Simulation summary

r²SCAN (Freysoldt) run on 4 nm HfO2/1.4 nm SiO2 stack with a 4-fold coordinated vacancy next to aluminum in the HfO2 finished: log10 threshold voltage drift (mV) = 1.65, log10 of the gate leakage J_leak in A cm⁻² = -3.10, log₁₀ of the random telegraph signal (RTS) noise in µV = 3.33